DFT (r2SCAN) run on AuIn2Ga (R3m) finished: lattice constant a = 4.491 angstrom, c = 16.08 angstrom, ρ = 8.802 g cm⁻³, average nearest-neighbor distance = 2.769 angstrom
DFT (PBEsol) run on yavapaiite-type BaGeP2O8 (C2/m, No. 12) finished: lattice constant a = 7.976 angstrom, lattice parameter b = 5.099 angstrom, c = 7.692 angstrom, ρ = 4.261 g cm⁻³, average nearest-neighbor distance = 1.667 angstrom, angle between the a and c axes of the conventional cell = 94.92 degrees
DFT (r2SCAN) run on Ga3AlP2As2 (R3m), +1% biaxial strain in the (11-20) plane finished: lattice constant a = 3.959 angstrom, c = 38.93 angstrom, ρ = 4.255 g cm⁻³, average nearest-neighbor distance = 2.404 angstrom, smallest first-neighbour distance of aluminum = 2.387 angstrom, first-shell Al bond distance (max.) = 2.441 angstrom
DFT (r2SCAN) run on wurtzite cadmium selenide (P63mc, No. 186), +0.8% isotropic strain within the (11-20) plane finished: lattice constant a = 4.360 angstrom, c = 7.141 angstrom, ρ = 5.453 g cm⁻³, average nearest-neighbor distance = 2.662 angstrom, smallest first-neighbour distance of cadmium = 2.662 angstrom, first-shell Cd bond distance (max.) = 2.671 angstrom [observed: unstrained CdSe (cadmoselite, wurtzite type, P63mc): density = 5.66 g/cm³ (X-ray density); unstrained CdSe (wurtzite, P63mc): a = 4.298, c = 7.002 Å (298 K, X-ray diffraction)]
HSE06+D3 run on hcp argon (P63/mmc, No. 194) finished: lattice constant a = 3.916 angstrom, c = 6.397 angstrom, ρ = 1.562 g cm⁻³, average nearest-neighbor distance = 3.916 angstrom, smallest first-neighbour distance of argon = 3.916 angstrom, first-shell Ar bond distance (max.) = 3.917 angstrom [observed: a = 3.76, c = 6.141 Å (β, hP2, below 83.8 K); Ar (fcc, Fm-3m): density = 1.771 g/cm³ (0 K)]
DFT (r2SCAN) run on Ba2Rh2Ga intermetallic (R-3m, No. 166) finished: lattice constant a = 4.386 angstrom, c = 29.74 angstrom, ρ = 5.532 g cm⁻³, average nearest-neighbor distance = 2.775 angstrom
DFT (PBEsol) run on Mg4RhCu (I422) finished: lattice constant a = 6.316 angstrom, c = 5.361 angstrom, ρ = 4.094 g cm⁻³, average nearest-neighbor distance = 2.685 angstrom
DFT (r2SCAN) run on TaPtGa (F-43m) finished: lattice constant a = 6.021 angstrom, ρ = 13.56 g cm⁻³, average nearest-neighbor distance = 2.607 angstrom